Within r2SCAN+rVV10, wurtzite AlN with Y on 16.7% of the cation sites ((0001) film at 0% biaxial strain, one quasi-random Al40Y8N48 cell) (remark: this method missed its lab check) is found to have an optical permittivity perpendicular to c of 4.72 and an optical permittivity along c of 4.85.
Within r2SCAN+rVV10, wz-AlN:Be,Ge with 4.17% Be and 4.17% Ge as percentages of all cation sites (zero stress, one Al44Be2Ge2N48 special quasirandom structure (SQS)) (remark: this method missed its lab check) is found to have an optical permittivity perpendicular to c of 4.25 and an optical permittivity along c of 4.45.
wz-GaN:Mg,Ti with 12.5% Mg and 12.5% Ti as percentages of all cation sites (zero stress, one Ga36Mg6Ti6N48 special quasirandom structure (SQS)) was studied in r2SCAN+rVV10 (remark: this method missed its lab check), where its optical permittivity perpendicular to c equals 5.70 and its optical permittivity along c equals 5.96.
wz-GaN:Ca,Ta with 25% Ca and 12.5% Ta as percentages of all cation sites (zero stress, one Ga30Ca12Ta6N48 special quasirandom structure (SQS)) was studied in PBEsol (remark: the same calculation in r2SCAN+rVV10 missed its lab check), where its optical permittivity perpendicular to c equals 6.42 and its optical permittivity along c equals 6.42.
Within LDA, wz-AlN:In,La with 8.33% In and 8.33% La as percentages of all cation sites (zero stress, one Al40In4La4N48 special quasirandom structure (SQS)) (remark: the same calculation in r2SCAN+rVV10 missed its lab check) is found to have an optical permittivity perpendicular to c of 5.27 and an optical permittivity along c of 5.41.
Within r²SCAN, wurtzite GaN with Zn on 18.8% of the cation sites and compensating vacancies on 6.25% of the N sites (stress-free, one quasi-random Ga39Zn9N45 cell) (remark: the same calculation in r2SCAN+rVV10 missed its lab check) is found to have an optical permittivity perpendicular to c of 5.82 and an optical permittivity along c of 6.01.
wz-GaN:Be,Hf with 25% Be and 25% Hf as percentages of all cation sites (zero stress, one Ga24Be12Hf12N48 special quasirandom structure (SQS)) was studied in r2SCAN+rVV10 (remark: this method missed its lab check), where its optical permittivity perpendicular to c equals 5.86 and its optical permittivity along c equals 6.05.
Within PBEsol, wurtzite GaN doped with 33.3% La on the cation sites ((0001) film, εxx = εyy = 0%, single SQS cell (Ga32La16N48)) (remark: the same calculation in r2SCAN+rVV10 missed its lab check) is found to have an optical permittivity perpendicular to c of 7.60 and an optical permittivity along c of 7.57.